First-principles data

## F_O in a-InGaZnO4, where the host O had bonds of 1.83 Å to Ga and 1.93 and 1.96 Å to Zn, Fermi level at the bottom of the conduction band, with respect to 1/2 F2 and 1/2 O2
HSE06 (relaxed in HSE06) results
remark: a learned potential made the glass; not checked against measurements; one site in one model; includes a lasting rearrangement of the glass
formation energy in charge state +1: -1.34 eV

## interstitial O near the a-SiO2/a-InGaZnO4 interface, 4.7 Å into the amorphous InGaZnO4 from interface 1, bonded to 1 Ga + 1 In + 1 O at charge +2, bonded to 2 Ga + 2 In at charge -2, Fermi level at the VBM of amorphous InGaZnO4, against O2 molecules
HISS results
remark: one site in one model; the defect moves or rebonds away from this site; not checked against measurements
defect formation energy in charge state 0: 0.98 eV

## Ru(Me-amd)(CO)2 adsorbed on Al/Ru-terminated RuAl(110), Me-amd: N,N'-dimethylacetamidinate
r2SCAN+rVV10//rev-vdW-DF2 results
remark: the same calculation in rev-vdW-DF2 missed its lab check; the slab's lower magnetic state isn't used
E_form (ref. Ru(s), CH4(g), NH3(g), H2O(g), H2(g)): 6.18 eV

## N on O's site near the interface of amorphous Al2O3 on amorphous In3GaZn2O8, 2.4 Å into the amorphous In3GaZn2O8 from interface 1, at a site bonded to 2 Ga + 1 Zn, Fermi level at the VBM of amorphous In3GaZn2O8, against N2 molecules and O2 molecules
DFT-HSE06 results
remark: one site in one model; includes a wider rearrangement of the stack; not converged with the cell's size; not checked against measurements
defect formation energy in charge state +3: -0.78 eV
defect formation energy in charge state +1: 3.06 eV

## adsorbed CH2C(C)CH2 on Al-terminated Ni2Al3(10-11)
RPBE//rev-vdW-DF2 results
remark: the same calculation in rev-vdW-DF2 missed its lab check
formation energy ΔEf with respect to gaseous CH4 and H2: 4.57 eV

## fluorine substituting for oxygen in amorphous indium gallium oxide with In:Ga = 3:1, Fermi level at the conduction band edge, reference states ½F2 and ½O2, oxygen site with original nearest neighbors Ga (1.91 Å) and In (2.20, 2.21, 2.33 Å)
DFT-HSE06 results
remark: a learned potential made the glass; not checked against measurements; one site in one model; includes a lasting rearrangement of the glass
formation energy in charge state +1: -0.90 eV

## W on Si's site near the interface of SiO2 on Si(001) (model 3), 1.4 Å into the amorphous SiO2 from interface 2, at a site bonded to 4 O, Fermi level at the VBM of Si, against bcc W and Si
DFT-HSE06 results
remark: one site in one model; includes a wider rearrangement of the stack; a hybrid's energy for a metal is a doubtful reference; not checked against measurements
defect formation energy in charge state -1: 6.87 eV

## adsorbed WCl on tetragonal WSi2(112) (Si termination, 4.8 I/nm² preadsorbed), slab area 1.24 × 10⁻¹⁴ cm² per cell
rev-vdW-DF2 results
remark: this method missed its lab check on clean surfaces
E_form (ref. W(s), HCl(g), H2(g)): -0.32 eV
ΔE_ads relative to the clean surface (positive = weaker adsorption): 0.73 eV

## Al(CH3)2 adsorbed on Al-terminated γ-TiAl(110) precovered with 3.7 CH3CH(CH3)O per nm², slab area 1.37 × 10⁻¹⁴ cm² per cell
RPBE//rev-vdW-DF2 results
remark: the same calculation in rev-vdW-DF2 missed its lab check on clean surfaces; the layer rearranges into a higher form than its reference, and a lower one may exist; the search may have missed a lower arrangement of the layer
E_form (ref. Al(s), CH4(g), H2(g)): 1.41 eV

## aluminum on the silicon site near the interface of Si3N4 on polar-face Al0.25Ga0.75N, 2.6 Å into the amorphous Si3N4 from interface 1, the metal face, (0001), of Al0.25Ga0.75N against Si3N4, at a site bonded to 4 N, Fermi level at the VBM of Al0.25Ga0.75N, against fcc Al and Si
DFT-HSE06 results
remark: one site in one model; the defect moves or rebonds away from this site; not converged with the cell's size; a hybrid's energy for a metal is a doubtful reference; not checked against measurements
defect formation energy in charge state +2: -0.67 eV
defect formation energy in charge state +1: 0.39 eV

## atomic H adsorbed on Al/Sc-terminated Al3Sc(111) precovered with 5.2 I per nm², 1.16 nm² cell
rev-vdW-DF2 results
remark: this method missed its lab check on clean surfaces
ΔE_form, H2(g) reference: -0.32 eV
ΔE_ads relative to the clean surface (positive = weaker adsorption): 0.11 eV

## interstitial H near the interface of SiO2 on relaxed Si0.25Ge0.75(001), 8.7 Å into the Si0.25Ge0.75 from interface 1, bonded to 1 Ge + 1 Si at charge +1, bonded to 1 Si at charge -1, Fermi level at the VBM of Si0.25Ge0.75, against H2 molecules
DFT-r2SCAN results
remark: one site in one model; not checked against measurements
defect formation energy in charge state 0: 1.67 eV

## Hf(N(CH3)2)Cp(NH) adsorbed on Hf/N-terminated HfN(100)
optB88-vdW//rev-vdW-DF2 results
remark: the same calculation in rev-vdW-DF2 missed its lab check
formation energy relative to Hf(s), CH4(g), NH3(g) and H2(g): 2.40 eV

## CF3CO adsorbed on Ir(111) precovered with 5.8 O per nm², 1.03 nm² cell
r2SCAN+rVV10//rev-vdW-DF2 results
remark: the same calculation in rev-vdW-DF2 missed its lab check on clean surfaces
formation energy w.r.t. H2O(g) + CH4(g) + HF(g) + H2(g): 3.98 eV
ΔE_ads relative to the clean surface (positive = weaker adsorption): 0.27 eV

## V_P near the interface of HfO2 with the In-terminated (001) face of InP, 2.0 Å into the InP from interface 2, the lower cation-terminated (001) face of InP against HfO2, at a site bonded to 4 In, Fermi level at the VBM of InP, against black P
DFT-HSE06 results
remark: one site in one model; includes a wider rearrangement of the stack; not checked against measurements
defect formation energy in charge state 0: 2.71 eV
defect formation energy in charge state -1: 3.90 eV

## one added water molecule (whole or as two hydroxyls) in amorphous In-Ga-Zn oxide (In:Ga:Zn = 1:4:1), at a site beside a void where it rests at charge 0 as two hydroxyls, with O bonded to Zn at 2.01 Å, Zn at 2.08 Å, In at 2.17 Å, and O bonded to Ga at 1.98 Å, Ga at 1.98 Å, Fermi level at the conduction band minimum, against water vapour
DFT-HSE06 results
remark: a learned potential made the glass; not checked against measurements, and a related check on crystals missed; without dispersion; one site in one model
formation energy in charge state 0: -0.14 eV